First-principles data

With r2SCAN meta-GGA, we obtain for the (111) surface of Ni3Al7 (space group Im-3m) (ending in Al over Ni3Al3) a tensile surface stress averaged over directions of 0.4 N/m. Calculations on V(Sb) in SbAs₃Se₆ (space group No. 11) (growth conditions most conducive to defect formation) with r2SCAN+rVV10 with HSE06 band edges yield a formation energy with Fermi level in mid gap of 0.11 eV. With HSE06 hybrid DFT, we obtain for V(Ge) in LaGeBO₅ stillwellite (space group No. 144) (remark: further charges may be stable) a transition level above valence band (-2/-4) of 2.62 eV and a transition level below conduction band (-2/-4) of 3.47 eV. With r2SCAN+rVV10, we obtain for La4C2Br5 (space group Immm) a volume of 27.2 Å³/atom. Calculations on Hᵢ in InGa₃N₄ (space group No. 156) (growth conditions most conducive to defect formation) with r2SCAN with HSE06 band edges yield a formation energy with Fermi level in mid gap of 0.97 eV. With HSE06 hybrid DFT, we obtain for V(Y) in YPS₄ (space group No. 142) (8a position with (x, y, z) = (0, 0.25, 0.38)) a transition level above valence band (+2/+1) of 0.07 eV, a transition level below conduction band (+2/+1) of 3.13 eV, a transition level above valence band (+1/-1) of 1.20 eV, a transition level below conduction band (+1/-1) of 2.01 eV, a transition level above valence band (-1/-3) of 1.58 eV and a transition level below conduction band (-1/-3) of 1.63 eV. Calculations on Sn on Nb's site in B-Nb2O5 (space group C2/c) with r2SCAN with HSE06 band edges yield an emission width at 300 K (electron capture at charge 0) of 0.69 eV. With r2SCAN+rVV10 with HSE06 band edges, we obtain for V(Te) in Cu₂MgSnTe₄ (space group No. 82) (growth conditions most conducive to defect formation) (remark: further charges may be stable) a formation energy with Fermi level in mid gap of 1.71 eV. With r2SCAN+rVV10 with HSE06 band edges, we obtain for V(As) in MgSnAsP (space group No. 24) an emission width at 300 K (hole capture at charge -1) of 0.28 eV. Calculations on Ca₃Ag₂Zn(001) (space group No. 123) (Ca termination above Zn and, on the other side, Ag termination above Ca and Ag) with r2SCAN meta-GGA yield a mean surface energy of 0.80 J/m² and a mean tensile surface stress averaged over directions of 0.2 N/m. With r2SCAN meta-GGA, we obtain for the (210) surface of Sb3O4Cl (space group P2/c) (ending in SbOCl over Sb) a surface energy of 0.26 J/m2. Calculations on Pr(K) in K₂Mg₂AsP (space group No. 99) (1b site (0.5, 0.5, 0.28)) with r2SCAN+rVV10 with HSE06 band edges yield an emission width at 300 K (hole capture at charge +1) of 0.31 eV.